DFT results

non-spin-polarized r2SCAN+rVV10//rev-vdW-DF2 in VASP run on Hf(NH2)Cl* → Hf(NH)Cl* + H* on HfN(100) (remark: the same calculation in rev-vdW-DF2 missed its lab check; these minima needn't be the lowest) finished: ETS − E_min, with min the local minimum just before the transition state = 0.824 eV, ETS − E(local minimum just after the TS) = 1.752 eV